Simulation summary

HSE06 gives the W-vacancy pair (W(Hf)–v(O)) in monoclinic HfO2 (charge +1, spin 1/2, on the O site with 4 Hf at a mean 2.20 Å, about C1 symmetry, nucleus: Hf with 7 O at 2.03 to 2.26 Å, 3.55 Å from the atom with the most spin) a net spin on the atom (in its Voronoi cell) of 0.002 electrons and a net d spin on the atom (in its PAW sphere) of 0.001 electrons. harmonic transition-state theory on r2SCAN+rVV10//rev-vdW-DF2 gives the reaction Ti(CH3)2(NH3)Cp2* → Ti(CH3)2Cp2* + NH3* on N/Ti-terminated TiN(100) (remark: the same calculation in rev-vdW-DF2 missed its lab check on barriers) a log10 of the forward rate constant in s⁻¹ (200 °C) of 5.5, a log10 of the forward rate constant in s⁻¹ (300 °C) of 6.8, a log10 of the forward rate constant in s⁻¹ (400 °C) of 7.7 and a log10 of the backward rate constant in s⁻¹ (300 °C, per site at unit coverages) of 0.4. r²SCAN predicts that O-deficient orthorhombic Pca2_1 Hf0.5Zr0.5O2 with uncompensated vacancies on 1.56% of the O sites ((111)-oriented film at -2% epitaxial strain, biaxial, one Hf16Zr16O63 special quasirandom structure, uniform switching in which polar layers become spacers and vice versa) (remark: the same calculation in r2SCAN+rVV10 missed its lab check; real films switch at far lower fields) has an intrinsic coercive field from the path's steepest slope (forward) of 10.2 MV/cm and an intrinsic coercive field from the path's steepest slope (backward) of 7.7 MV/cm. LAK on r2SCAN geometries predicts that a Ga atom (bonded to 4 O; 3.43 Å from the defect) at interstitial H (charge -1; as a hydroxyl; nearest metals Zn at 2.2 Å, Zn at 2.3 Å, Zn at 2.4 Å, Zn at 2.5 Å and Zn at 2.8 Å) in amorphous Ga-Zn-O with Ga:Zn = 1:1 (remark: such values missed their lab check; a learned potential made the glass; metals trap two of the electrons; includes a lasting rearrangement of the glass) has a quadrupole coupling C_Q of ⁷¹Ga of 20.0 MHz. DD-r2SCAN predicts that the C-Sr pair (C(O)–Sr(Zr)) in monoclinic ZrO2 [P2_1/c, monoclinic] (ground-state configuration in each charge state) (remark: not checked against measurements) has a lowest principal value of the elastic dipole (positive if it expands the crystal) (charge 0) of 10.2 eV, a middle principal value of the elastic dipole (positive if it expands the crystal) (charge 0) of 16.6 eV and a highest principal value of the elastic dipole (positive if it expands the crystal) (charge 0) of 19.4 eV. r²SCAN gives an O atom (bonded to 1 In and 2 Ga at 1.84 to 2.15 Å) in amorphous In-Ga-O with In:Ga = 3:1 (pristine, quenched model 5) (remark: such values missed their lab check; a learned potential made the glass) a quadrupole coupling C_Q of ¹⁷O of 4.89 MHz and a field-gradient asymmetry η of 0.77. rev-vdW-DF2 gives the reaction Ti(CH3CH(CH3)O)4* → Ti(CH3CH(CH3)O)3(CH3C(CH3)O)* + H* on Si-terminated C54-TiSi2(111) precovered with 4.4 I per nm² (cell cross-section 1.82 nm^2) (remark: this method missed its lab check on clean surfaces' barriers; it binds differently on the clean surface) an energy of the transition state less that on the clean surface, both relative to the gas of 1.26 eV. r2SCAN on HSE06 geometries gives the Fe-Mg pair (Fe(Ga)–Mg(Ga)) in beta-Ga2O3 [C2/m, monoclinic] (charge +1, spin 3/2, on the Ga site with 6 O at a mean 2.00 Å and the Ga site with 6 O at a mean 2.00 Å, about C1 symmetry, nucleus: O with 1 Fe at 1.83 Å and 2 Ga at 1.91 to 2.05 Å, 1.83 Å from the atom with the most spin) (remark: the ground state is unsure; in a test radical the isotropic part was over 25% off the all-electron value) an isotropic ¹⁷O hyperfine coupling a of -8.32 MHz and an axial ¹⁷O hyperfine coupling b (A∥ = a + 2b) of 5.68 MHz. HSE06 gives a near-interfacial V_Si center in a HfSiO4-on-Si(001) stack (in Si, 8.6 Å from interface 1 (upper Si(001) face in contact with HfSiO4), site coordinated by 4 Si) (remark: one site in one model) a net spin moment (charge state -2) of 0.00 μB and a shortest distance across the vacancy, Si-Si (charge state -2) of 2.60 Å. PW6B95-D3(BJ)//ωB97X-D3(BJ) predicts that Ni(acac)2(g) + HI(g) → Ni(acac)I(g) + Hacac(g) (Hacac: acetylacetone (enol), acac: acetylacetonate) (remark: the same calculation in ωB97M-V missed its lab check on transition metals' reaction enthalpies; a ground state's spin is unsure) has a reaction enthalpy at 298 K of 5.9 kJ/mol. DD-RSH-CAM predicts that a C-for-N substitution (C(N)) in Al7 B1 N8 [Cm, monoclinic] (ordered alloy, lattice site 2a, coordination shell B ×1, Al ×3 at avg. 1.83 Å) (remark: an unsure finite-size correction; this method missed its lab check) has a transition level above valence band (+5/+3) of 1.12 eV and a transition level below conduction band (+5/+3) of 4.78 eV. r2SCAN-D4/SMD//B3LYP-D4 gives the breaking of the Si-O bond in a cluster model of SiO2, SiF3-OSiH3, on reaction with HF in the aqueous phase (no further explicit waters, etchant at 1 mol/L, associative path) (remark: this method missed its lab check; no saddle was found, so a constrained structure stands in for it; in ωB97M-V/SMD it lies below a neighboring minimum, so is no barrier from that side) a Gibbs energy of the second transition state relative to the separated reactants (Si-O breaks, 25 °C) of 12.0 kJ/mol. r2SCAN+rVV10 on rev-vdW-DF2 geometries gives an ordered monolayer of the phosphonic acid C8H19O3P (R-PO(OH)2 → RPO3H* + H*, R = octyl, H* on a surface anion) on alpha-phase Al2O3 with a clean exposed (1-102) plane (remark: this kind of calculation missed its lab check; at one density or more, protons moved, so the layer isn't quite the equation's product) a packing density with the lowest energy per molecule (out of 2.74 and 4.11) of 4.11 molecules/nm². PBEsol ΔSCF on r2SCAN+rVV10 geometries gives a surface O atom (bonded to 3 La, and to Ti of the adsorbate; 1.0 Å below the adsorbate-free surface's top heavy atom) beside the adsorbed product of the step O-H* + TiCl4 → O-TiCl3* + HCl on hydroxylated hexagonal La2O3(0001) (10.0 OH/nm²) (areal coverage of 0.83 per square nanometer) (remark: its lab check passed, but had no case like this; one of several forms of this termination; the surface is metastable, as it has a lower form; the substrate's O line converged slowly; the product may have lower forms; a little less sure, as it converged slowly) a core-level O 1s binding-energy shift (relative to the substrate's own line) of 1.32 eV. r2SCAN+rVV10 gives an MFM capacitor at V = 0 (film: Pca21 Hf0.5Zr0.5O2 (001), both electrodes: TiN (111) with Ti termination) (thickness: 8 cation planes, alloy: ordered, electrodes: TiN (B1) strained to the film, model: abrupt single-domain, P reference: cubic fluorite) (remark: the same calculation in HSE06 missed its lab check; the film became distorted at an interface) an electron barrier (interface that the polarization points toward) of 0.39 eV. HSE06 on r2SCAN geometries gives an In atom (bonded to 6 O; 3.99 Å from the defect) at an O vacancy holding one H (charge -1; as H on metal; the missing O was bonded to 3 In and 1 Zn; nearest metals In at 2.2 Å, In at 2.2 Å, Zn at 2.3 Å, In at 2.3 Å and In at 3.1 Å) in amorphous In-Zn-O with In:Zn = 1:2 (remark: such values missed their lab check, which had only other elements; a learned potential made the glass; it may ionize in a larger cell; metals trap two of the electrons, and in HSE06 such forms are almost never as stable as charge +1) a quadrupole coupling C_Q of ¹¹⁵In of -179 MHz. HISS predicts that an extra oxygen atom in an interstitial position near the SiO2/SiC(11-20) boundary (4H polytype) (7.4 Å into the 4H-SiC from interface 2, bonded to 1 C + 2 Si at charge +2, bonded to 4 Si at charge -2, Fermi level at the VBM of 4H-SiC, against O2 molecules) (remark: one site in one model; not checked against measurements) has a formation energy (charge +2) of 0.52 eV, a formation energy (charge +1) of 0.27 eV, a formation energy (charge 0) of 0.91 eV and a formation energy (charge -1) of 4.95 eV. LAK on r2SCAN geometries gives an O atom (bonded to 1 Ga and 3 Zn; 3.49 Å from the defect) at interstitial H (charge +1; as a hydroxyl; nearest metals Zn at 2.4 Å, Zn at 2.5 Å, Zn at 2.6 Å, Zn at 3.2 Å and Zn at 3.2 Å) in amorphous Ga-Zn oxide (Ga:Zn = 1:2) (remark: such values missed their lab check; a learned potential made the glass) a quadrupole coupling C_Q of ¹⁷O of 2.90 MHz. r²SCAN predicts that a Zn atom (bonded to 4 O at 1.93 to 2.01 Å) in amorphous In-Zn-O with In:Zn = 1:5 (pristine, quenched model 3) (remark: such values missed their lab check; a learned potential made the glass) has a quadrupole coupling C_Q of ⁶⁷Zn of 20.7 MHz and a field-gradient asymmetry η of 0.23. HSE06 on r2SCAN geometries gives a Ga atom (bonded to 4 O; 3.15 Å from the defect) at interstitial H (charge -1; as H on metal; nearest metals Ga at 1.5 Å, In at 2.5 Å, Ga at 2.8 Å, Ga at 2.9 Å and Ga at 3.2 Å) in amorphous In-Ga-O with In:Ga = 1:5 (remark: such values missed their lab check; a learned potential made the glass; usually not the lowest form at this charge) a quadrupole coupling C_Q of ⁷¹Ga of 21.4 MHz. r2SCAN+rVV10 predicts that zirconium atom replacing sulfur in a free-standing 2H-WS2 monolayer (remark: a lower bound, as the guest's own compounds aren't counted; not checked against measurements) has a formation energy when neutral (W-rich, with Zr from hcp Zr) of 1.49 eV and a formation energy when neutral (S-rich, with Zr from hcp Zr) of 2.77 eV. r2SCAN+rVV10 predicts that a 4-atom Zn cluster on Ru(0001), with a full layer of H in fcc hollows (lowest flat-lying form) has a shortest Zn-Zn distance within the cluster of 2.54 Å, a shortest distance to a surface H atom of 2.03 Å, a net Bader charge on the cluster of 1.25 e, a net Hirshfeld spin moment on the cluster of 0.0 μB and an adhesion energy against the free cluster frozen in this shape (positive if bound) of 4.48 eV. r2SCAN on HSE06 geometries predicts that Zn on Si's site next to interstitial Ni in diamond cubic Si [Fd-3m] (charge -1, spin 1/2, about Cs symmetry, nucleus: Si with 4 Si at 2.36 Å, 5.88 Å from the atom with the most spin, mean of 2 alike) (remark: the isotropic part lacks core polarization) has an isotropic ²⁹Si hyperfine coupling a of -19.5 MHz and an axial ²⁹Si hyperfine coupling b (A∥ = a + 2b) of -2.62 MHz. optB88-vdW//rev-vdW-DF2 gives the dissociation step H2(a) → 2 H(a) over Rh(211) with an acac surface density of 2.2 nm⁻² (1.78 nm² cell, acac: acetylacetonate) (remark: the same calculation in rev-vdW-DF2 missed its lab check on clean surfaces' barriers) a reverse activation barrier from the separately adsorbed products of 0.62 eV and an energy of the transition state relative to the gas-phase reactant of -0.10 eV. r2SCAN with a full core hole predicts that an O atom (of a hydroxyl; neighbours Ga at 1.87 Å (which has 4 O), Ga at 2.26 Å (5 O), In at 2.32 Å (6 O); H at 0.993 Å; 0.99 Å from the defect) at interstitial H (charge +1; as a hydroxyl; nearest metals Zn at 2.3 Å, Zn at 2.4 Å, Ga at 2.4 Å, Ga at 2.5 Å and In at 3.0 Å) in a-In–Ga–Zn–O with cation ratio In:Ga:Zn = 2:3:1 (convolved with a 1 eV broadening function, energies calibrated on the observed peak of ZnO) (remark: such values missed their lab check; a learned potential made the glass) has an onset of the O K-edge absorption (where the cross-section reaches 0.25 Mb) of 533.81 eV, a centroid of the O K-edge absorption (over 528 to 548 eV) of 539.82 eV, a peak energy of the O K-edge absorption (1st of 2 peaks) of 536.5 eV and a peak energy of the O K-edge absorption (2nd of 2 peaks) of 539.3 eV. PBEsol on rescaled r2SCAN geometries gives OsAl [Pm-3m] (remark: not checked against measurements) a bulk ballistic conductance per area at 300 K (along [111]) of 1.39 ×10¹⁵ S/m². r2SCAN+rVV10 predicts that a Cl atom (bonded to Zn of the surface) of reacted Si2Cl6 (split into Cl5Si2 (on O) and Cl (on Zn)) on hydroxylated wurtzite ZnO(0001) with a bridging OH density of 5.6 × 10¹⁴ cm⁻² (areal coverage of 0.92 per square nanometer) (remark: the slab has an unscreened polarization field; other products may be lower) has a bond length Cl-Zn (to the surface) of 2.40 Å and a height above the adsorbate-free surface's top heavy atom of 0.6 Å. r2SCAN+rVV10 predicts that the etch step HF(g) → F (on 1 Ta) + H (on 1 C) (HF breaking its H-F bond) on clean TaC(100) slab (1.29 nm^2 surface supercell) (remark: not checked against measurements) has an activation barrier (from the adsorbed state) of 0.05 eV, a transition-state energy (relative to the separated reactants) of -0.50 eV and a reverse barrier of 0.92 eV. rev-vdW-DF2 gives the reaction SiH2Cl2* → SiHCl2* + H* on Ni/Si-terminated NiSi(010) (axes b < a < c) (remark: the barrier may be far too high, as the path may not begin at the reactant's lowest pose) a Si-H distance in the transition state (breaking bond) of 2.03 Å, a magnitude of the transition state's imaginary frequency (rigid slab) of 132 cm-1, a net Bader charge on the adsorbate in the transition state of -0.95 e and a zero-point correction to the forward barrier of 0.00 eV. HSE06 gives a Tc-for-Al substitution (Tc(Al)) in wurtzite AlN [P6_3mc, hexagonal] (M_tot = 0 μ_B at q = 0, M_tot = 1 μ_B at q = -1, metastable state at q = -1) (remark: such energies were too low in their lab check) a vertical emission energy if radiative (electron capture at charge 0) of 0.54 eV, a vertical photoionization energy (electron release from charge -1) of 2.07 eV, a vertical emission energy if radiative (hole capture at charge -1) of 3.52 eV and a vertical photoionization energy (hole release from charge 0) of 5.05 eV. rev-vdW-DF2 gives one Ge atom filling a single Si vacancy 0.4 Å beneath the Sc-terminated (010) facet of ScSi (axes c < a < b) (remark: this method missed its lab check on pure metals; run without spin, though it may be magnetic) a substitution energy (Ge taken from solid Ge, Si returned to solid Si) of -0.13 eV. r²SCAN predicts that a Ga atom (bonded to 4 O; 2.51 Å from the defect) at interstitial H (charge -1; as a hydroxyl; nearest metals Ga at 2.5 Å, In at 2.7 Å, Ga at 2.8 Å, Ga at 3.0 Å and In at 3.1 Å) in amorphous In-Ga oxide (In:Ga = 1:2) (remark: not checked against measurements; a learned potential made the glass; metals trap two of the electrons, and in HSE06 such forms are almost never as stable as charge +1; without the cell's charged background, about 0.2 eV higher per unit of positive charge; with the core hole its sign may differ) has an initial-state Ga 1s binding-energy shift (relative to its element's mean in the defect-free film) of -0.16 eV and an initial-state Ga 1s binding-energy shift (relative to the same atom without the defect) of 0.04 eV.